Formula; Space group; System; Functional; Remark; Result
molybdenum; No. 229; pair of substitutional aluminum (replacing molybdenum) and interstitial hydrogen atoms, 3.62 Å pair in a 108-site cell, 1 host atom common to both first shells, H–Mo coordination number 4; RPBE on rescaled r2SCAN geometries; not checked against measurements; binding energy (positive if they attract) 0.041 eV
hydroxylated m-HfO2(-111) (terminal OH: 2.3 nm⁻², bridging OH: 2.3 nm⁻²) with 3.1 nm⁻² Br replacing OH; -; recoil ejection of Br from the surface, T = 0 K, cell area A = 1.31 nm², outward recoil ⊥ surface, Br bound to 2 substrate Hf atoms, height −0.29 Å relative to the topmost atom; r2SCAN molecular dynamics; not checked against measurements; "outward kinetic energy left to the Br once it has escaped (estimated after a recoil of 6.36 eV) 0.36 eV; outward kinetic energy left to the Br once it has escaped (estimated after a recoil of 7.474 eV) 1.57 eV"
Pt; Fm-3m; solute Co on the (111) surface, unreconstructed, with the B step (close-packed, with a triangular microfacet), on the vicinal (332) surface with terraces 12.8 Å wide, one Co per 8.3 Å of step, relative to Co in place of a top-layer Pt atom in the terrace's middle; GGA-PBEsol; not checked against measurements; "site energy (in place of a step-edge Pt atom) -0.05 eV; site energy (in place of a top-layer Pt atom at the step's foot) 0.02 eV; site energy (attached to the step as an adatom, with the extra Pt atom at the bulk's energy) 0.38 eV; site energy (as an adatom on the terrace, with the extra Pt atom at the bulk's energy) 1.10 eV"
amorphous Ga-Zn oxide (Ga:Zn = 2:1); -; "Ga atom (bonded to 3 O; to 4 O without the defect; 1.51 Å from the defect) at an O vacancy (charge 0; the missing O was bonded to 2 Ga and 1 Zn; nearest metals Ga at 1.5 Å, Ga at 1.6 Å, Zn at 1.6 Å, Zn at 3.7 Å and Ga at 3.8 Å)"; r²SCAN; "not checked against measurements; a learned potential made the glass; with the core hole its sign may differ"; "initial-state Ga 1s binding-energy shift (relative to its element's mean in the defect-free film) 0.31 eV; initial-state Ga 1s binding-energy shift (relative to the same atom without the defect) 0.62 eV"
reaction Ru(PhEt)(chd)* + O* → Ru(chd)* + cyclo[C(CH2CH3)(O)CHCHCHCHCH]* on Ru(0001) precovered with 5.0 O per nm²; -; 1.59 nm² cell, PhEt: ethylbenzene, chd: 1,3-cyclohexadiene; rev-vdW-DF2; "this method missed its lab check on clean surfaces' barriers; the clean surface's value is doubtful; only an estimate, as no saddle converged; the clean surface's cell may differ in width"; energy of the transition state less that on the clean surface, both relative to the gas 0.84 eV
nickel; No. 225; shear plane (111), shear direction [-1-12], remaining stresses zero; GGA-PBEsol; "not checked against measurements; in PBEsol an instability sets in before the peak"; engineering shear strain at the peak stress 24.5 %
TS-2 of aqueous HF2⁻ attack cleaving the Si–Si bond in Si(SiH3)(OH)2-SiH3, a silicon cluster model; -; "1 further explicit water, etchant at 1 mol/L, associative path; at this point: Si-Si breaks"; B3LYP-D4/C-PCM; -; "Si-Si distance (bond to the leaving group) 3.310 Å; magnitude of the imaginary frequency 61 cm-1"
dissociation of adsorbed SiH3N(CH3)2 into adsorbed SiH2N(CH3)2 and H on CO-precovered Ni/Si-terminated NiSi(111) (8.6 CO/nm²); -; supercell area of 1.16 nm²; r2SCAN+rVV10//rev-vdW-DF2; "the same calculation in rev-vdW-DF2 missed its lab check on clean surfaces' barriers; the barrier may be too high, as the path starts above the reactants' lowest state; the surface itself rearranges; the layer rearranges into a higher form than its reference, and a lower one may exist"; energy of the transition state relative to the gas-phase reactant 0.49 eV
(Ca, Hf) co-doped layered hexagonal Al0.67Sc0.33N with 8.33% Ca and 8.33% Hf on the cation sites, layers held flat; -; cell and ions relaxed to zero stress, single Al24Sc16Hf4Ca4N48 SQS cell; GGA-PBEsol; not checked against measurements; energy relative to the wurtzite phase 23.7 meV per formula unit
sphalerite-structure AlN:(Sr,Hf) with 12.5 at.% Sr and 12.5 at.% Hf relative to all cations; -; cell and ions relaxed to zero stress, single Al36Sr6Hf6N48 SQS cell; HSE06 on r2SCAN+rVV10 geometries; not checked against measurements; "highest filled level relative to the wurtzite phase's (aligned at the anions) -0.35 eV; lowest empty level relative to the wurtzite phase's (aligned at the anions) -0.21 eV"
InMe3 adsorbed on α-quartz SiO2(0001) with 9.7 F per nm²; -; coverage 0.70 per nm², intact; HSE06-D3//r2SCAN+rVV10; not checked against measurements; adsorption energy (negative if bound) -0.43 eV
silicon dangling-bond defect with one germanium, one oxygen and one silicon neighbor close to the interface of SiO2 on Si0.5Ge0.5(001) strained to the silicon lattice constant; -; 0.7 Å into the Si0.5Ge0.5 from interface 2, total charge 0, reaction: Si• + H2O → Si-OH + H; r²SCAN; "one path at one site in one model; the released atom ends up bonded, not free; the bonds that change differ from those named; only one step of a longer route, starting from an intermediate; only H's modes are counted; not checked against measurements"; "zero-point correction to the forward barrier (with hydrogen) -0.167 eV; zero-point correction to the forward barrier (with deuterium) -0.118 eV; zero-point correction to the reverse barrier (with hydrogen) -0.082 eV; zero-point correction to the reverse barrier (with deuterium) -0.058 eV; zero-point correction to the reaction energy (with hydrogen) -0.085 eV; zero-point correction to the reaction energy (with deuterium) -0.060 eV"
uncoated GaN(10-10) substrate; -; ordered monolayer of the thiol C6HF5S (R-SH → RS* + H*, R = pentafluorophenyl, H* on a surface anion), 2.43 molecules/nm², 2 per cell; optB88-vdW on rev-vdW-DF2 geometries; not checked against measurements; reaction energy per molecule (from the uncoated surface and the gas, negative if favourable) -3.34 eV
amorphous multicomponent oxide with In, Ga and Zn cations in a mole ratio of 1:1:2; -; "Ga atom (neighbours O at 1.90, 2.00, 2.03, 2.09 and 2.17 Å; H at 1.72 Å; nearest metal In at 2.93 Å; 1.72 Å from the defect) at interstitial H (charge -1; as H on metal; nearest metals Ga at 1.7 Å, Zn at 2.2 Å, In at 2.2 Å, Zn at 2.8 Å and In at 3.1 Å)"; LAK on r2SCAN geometries; "such values missed their lab check; a learned potential made the glass; usually not the lowest form at this charge; the sign means little, as η is near 1"; "quadrupole coupling C_Q of ⁷¹Ga 22.4 MHz; field-gradient asymmetry η 0.96"
Ru at the Σ13 (320)[001] symmetric tilt grain boundary in fcc Cu; -; substituting on the most open Cu site, one solute atom per 0.69 nm²; r²SCAN; this method missed its lab check; segregation energy from a substitutional site in bulk Cu (negative if bound) -0.17 eV
beta-trisilicon tetranitride; -; Ti_Si-H_i associate, lowest-energy structure taken separately for each charge; HSE; not checked against measurements; "relaxation volume (charge +1, Fermi level at the valence band top) 8.8 Å³; relaxation volume (charge +1, Fermi level at the conduction band bottom) 11.0 Å³; slope of the formation energy with tensile biaxial strain in the (001) plane (charge +1, Fermi level at the valence band top) -207 meV/%; slope of the formation energy with tensile strain under uniaxial stress along [100] (charge +1, Fermi level at the valence band top, minimum over orientations) -86 meV/%; slope of the formation energy with tensile strain under uniaxial stress along [100] (charge +1, Fermi level at the valence band top, maximum over orientations) -44 meV/%"
amorphous multicomponent oxide with In, Ga and Zn cations in a mole ratio of 2:3:1; -; "In atom (bonded to 5 O; 2.18 Å from the defect) at an O vacancy (charge +2; the missing O was bonded to 1 In and 2 Ga; nearest metals Ga at 2.2 Å, In at 2.2 Å, Ga at 2.8 Å, Zn at 3.0 Å and In at 3.1 Å)"; HSE06 on r2SCAN geometries; "such values missed their lab check, which had only other elements; a learned potential made the glass"; quadrupole coupling C_Q of ¹¹⁵In 345 MHz
diamond cubic elemental silicon; -; Ga_Si-V_Si associate, lowest-energy structure taken separately for each charge; HSE; "it may have changed its form; a charge isn't stable at this strain"; transition level above the valence band top at -2% biaxial strain in the (001) plane in the most favourable orientation (+1/0) -0.027 eV
uncoated TiN(100) substrate; -; ordered monolayer of the carboxylic acid C12H24O3 (R-COOH → RCOO* + ½ H2, R = 11-hydroxyundecyl), 3.2 molecules/nm², 2 per cell; r2SCAN+rVV10 on rev-vdW-DF2 geometries; not checked against measurements; "reaction energy per molecule (from the uncoated surface and the gas, negative if favourable) -3.46 eV; work function of the uncoated surface 2.79 eV"
In2O3 (amorphous); -; O atom (bonded to 4 In at 2.12 to 2.25 Å), pristine structure from quench run 6; HSE06 on r2SCAN geometries; "such values missed their lab check; a learned potential made the glass"; quadrupole coupling C_Q of ¹⁷O -2.41 MHz
reaction TiCp2* + H* → Ti(Cp)* + CpH* on Si/Ti-terminated C54-TiSi2(131) (axes a < b < c); -; -; harmonic transition-state theory on r2SCAN+rVV10//rev-vdW-DF2; "the same calculation in rev-vdW-DF2 missed its lab check on barriers; an adsorbate's ring lies on the surface, and has nearly left its metal; only an estimate, as no saddle converged"; "log10 of the forward rate constant in s⁻¹ (200 °C, per site at unit coverages) -8.6; log10 of the forward rate constant in s⁻¹ (300 °C, per site at unit coverages) -4.7; log10 of the forward rate constant in s⁻¹ (400 °C, per site at unit coverages) -1.9"
gas-phase reaction TaCl5(NCMe) → TaCl5 + MeCN; -; NCMe: acetonitrile; a collision-limit estimate on CCSD(T)//PBE0-D3(BJ); not checked against measurements; "log10 of an upper bound on the high-pressure rate constant in s⁻¹ (200 °C) 8.7; log10 of an upper bound on the high-pressure rate constant in s⁻¹ (300 °C) 10.3; log10 of an upper bound on the high-pressure rate constant in s⁻¹ (400 °C) 11.3"
Ta2N; P-31m; He trapped at a vacancy of Ta, He next to 3 N, including the vacancy's formation, He taken from He gas, removed Ta referred to the pure element; RPBE on rescaled r2SCAN geometries; not checked against measurements; "solution energy (without zero-point energy) 3.40 eV; solution energy (with zero-point energy from r2SCAN) 3.49 eV"
Ti at the coincidence interface of Ir(111) with Si-terminated 3C-SiC(111); -; one solute atom per 0.77 nm², matched at 4:3 surface cells, rotated by 30°, SiC strained by 1.9% and 1.9%; RPBE; "the same calculation in r2SCAN missed its lab check; an idealized interface, with no sites tried inside the SiC; the conductor would break within itself first"; Rice-Wang change in the work of separation per solute atom (negative if embrittling) (solute on the Ir fracture surface) -0.28 eV
the aqueous cleavage of the Si-O bond of Si(OSi(OH)3)F2-OSi(OH)3 (a cluster model of SiO2) by acid hydrolysis with H3O⁺; -; 3 further explicit waters, etchant at 1 mol/L, associative path; ωB97M-V/SMD//B3LYP-D4; "this method missed its lab check; probably too high, as the hydronium must stay beside the bond"; "Gibbs energy of the third intermediate relative to the separated reactants (adduct, 25 °C) 71.0 kJ/mol; Gibbs energy of the fourth transition state relative to the separated reactants (Si-O breaks, 25 °C) 73.5 kJ/mol; Gibbs energy of the product complex relative to the separated reactants (25 °C) 51.7 kJ/mol"
Si–Si hydrolysis of Si(SiH3)3-SiH3 (silicon cluster model, aqueous, NH3-assisted); -; with 3 extra explicit water molecules and 1 M etchant, via an associative route other than the lowest route identified; ωB97M-V/SMD//B3LYP-D4; this method missed its lab check; Gibbs energy barrier at 25 °C (largest rise from the reactants or any minimum reached first) 113.1 kJ/mol
amorphous phase of Hf2Si2O5N2; -; reaction Si-O + NH3 → Si-NH2 + H-O of one molecule with one Si-O bond, at one Si–O bond, 1.61 Å long, picked to give a low transition state, the attacked Si bound to 3 O and 1 N and the leaving O bound to 1 Si and 1 Hf at 166° to the bond; rev-vdW-DF2 on r2SCAN+rVV10 geometries; "barely checked against measurements; a learned potential made the glass; other bonds change too; probably about 0.2 eV too low, to judge by coupled cluster on molecules; the search is unsure in glasses with a metal; the highest of 2 saddles; the attacked bond doesn't fully break; a higher saddle may lie on the way"; transition-state energy (relative to the free gas and the empty glass) 0.64 eV
an adlayer of CH3 on Ir(100); -; 1.19 nm² cell; RPBE//rev-vdW-DF2; "at best metastable in rev-vdW-DF2; a forced packing, past saturation"; mean adsorption energy per adsorbate (negative if bound) (13.4 per nm²) -0.46 eV
Hf0.25Zr0.75O2:Mg (3.12 cat%) in the monoclinic P21/c phase with compensating V_O on 1.56% of sites; -; cell and ions relaxed to zero stress, single Zr24Hf7MgO63 SQS cell; GGA-PBEsol; -; "mean static permittivity (at fixed strain) 19.8; lowest principal static permittivity (at fixed strain) 16.4; middle principal static permittivity (at fixed strain) 20.6; highest principal static permittivity (at fixed strain) 22.4"
4H-carborundum; No. 186; S_C-V_Si associate, 4H polytype, charge +1, spin 3/2, on the hexagonal site of Si and the quasi-cubic site of C, about Cs symmetry, nucleus: S with 3 Si at 2.19 to 2.20 Å, part of the defect, 3.01 Å from the atom with the most spin; HSE; "a state with opposed spins is lower; the ground state is unsure; the isotropic part lacks core polarization"; "principal ³³S hyperfine value (smallest in size) 25.3 MHz; principal ³³S hyperfine value (middle in size) 25.5 MHz; principal ³³S hyperfine value (largest in size) 32.6 MHz"
interstitial H near the interfaces of HfO2 over SiO2 on Si(110); -; 1.2 Å into the Si from interface 1, the upper (110) face of Si against SiO2, bonded to 1 O at charge +1, bonded to 1 Si at charge -1; HSE; "one site in one model; a metastable level; its depth differs with its charge; this method missed its lab check; includes rebonding"; "vertical level above valence band of Si (charge -1 to 0) 0.22 eV; relaxation energy after the vertical transition (charge -1 to 0) 0.76 eV; mass-weighted displacement ΔQ between the charge states (0/-1) 6.5 amu^½ Å"
Al(CH3)2ClF* → Al(CH3)2F* + Cl* on Al/Ru-terminated RuAl(110); -; -; r2SCAN+rVV10//rev-vdW-DF2; "the same calculation in rev-vdW-DF2 missed its lab check; an adsorbate has partly split; the slab's lower magnetic state isn't used"; activation barrier from the adsorbed reactant 0.04 eV